DFT results

clean tungsten (110) surface, reaction HfCl4 → HfCl3* + Cl* at a full inhibitor layer of 2,2,6,6-tetramethyl-3,5-heptanedione (enol) (bound by Hthd → C11H19O2* + ½ H2; 1.3 per nm²), less one molecule per cell,, at a gas pressure of 10 Pa, in a 1.48 nm² simulation cell; transition-state theory on rev-vdW-DF2//r2SCAN+rVV10 (remark: not checked against measurements; the product can fall back, so it assumes a further step that takes 1 s; with estimated vibrations); base-10 logarithm of the per-site net rate in s⁻¹ at 150 °C, assuming no competing reactions: -1.4; base-10 logarithm of the per-site net rate in s⁻¹ at 250 °C, assuming no competing reactions: -1.1; base-10 logarithm of the per-site net rate in s⁻¹ at 350 °C, assuming no competing reactions: -0.8
W_3 cluster on the clean Ti-terminated TiN(111) surface, lowest-energy structure found, unreacted with the surface; GGA-PBEsol (remark: the same calculation in r2SCAN+rVV10 missed its lab check; includes a change of the slab's own moment; the slab's magnetism may be an artefact); E_form per atom (vs. bulk metal): 1.76 eV; average energy per atom needed to remove all atoms of the cluster from the surface to vacuum as free atoms: 7.38 eV
zinc-blende Si0.5Ge0.5 (F-43m), interstitial Fe (Fe(i)), an ordered alloy, charge +1, spin 3/2, about C3v symmetry, nucleus: Ge with 4 Si at 2.40 to 2.44 Å and 1 Fe at 2.84 Å, 2.84 Å from the atom with the most spin, mean of 3 alike; HSE06; ∫(ρ↑ − ρ↓) dV over the atom's Voronoi cell: -0.018 electrons; local s-channel spin population (PAW-sphere projection): 0.002 electrons; p contribution to the site's PAW-sphere spin magnetisation: -0.013 electrons; d-orbital spin population in the atom's PAW sphere: 0.002 electrons
4H-SiC (P63mc), Cl atom occupying a C lattice site (Cl(C)), 4H polytype, charge +2, spin 1/2, on the hexagonal site of C, about Cs symmetry, nucleus: C with 4 Si at 1.88 to 1.89 Å, 4.38 Å from the atom with the most spin, mean of 3 alike; r2SCAN on HSE06 geometries (remark: in a test radical the isotropic part was over 25% off the all-electron value); carbon-13 contact hyperfine coupling: 23.0 MHz; b(¹³C) (where A∥ = a + 2b): 1.23 MHz
P substituting for one Cu atom at a depth of 5.4 Å in Cu(100); rev-vdW-DF2; height of P relative to the top atomic plane of the clean surface: -5.35 Å; deviation of the phosphorus atom from the regular lattice position: 0.01 Å; distance between P and the closest Cu atom: 2.55 Å; P Bader charge: -0.44 e; max. host atom displacement: 0.05 Å
B–In pair (neutral atoms, isolated), lowest-lying state found, unrestricted orbitals; scalar-relativistic r2SCAN; ⟨S²⟩ at 0.9 Å: 2.01; ⟨S²⟩ at 1 Å: 2.01; ⟨S²⟩ at 1.1 Å: 2.01; ⟨S²⟩ at 1.2 Å: 2.01; ⟨S²⟩ at 1.3 Å: 2.01; ⟨S²⟩ at 1.4 Å: 2.01
gas-phase reaction WF3Cl3 → WF2Cl3 + F; CCSD(T)//PBE0-D3(BJ); bond-breaking enthalpy at 298 K: 392.4 kJ/mol
Si2N2O (Cmc21), B on Si's site, charge -1, atom: N with 1 B at 1.61 Å and 2 Si at 1.71 Å, 1.6 Å from the defect; r2SCAN ΔSCF (remark: such values missed their lab check); N 1s core-level shift relative to the perfect crystal: -1.30 eV; initial-state component of the nitrogen 1s XPS chemical shift, referenced to the defect-free host: -1.21 eV; screening contribution to the N 1s binding-energy shift with respect to the pristine crystal: -0.09 eV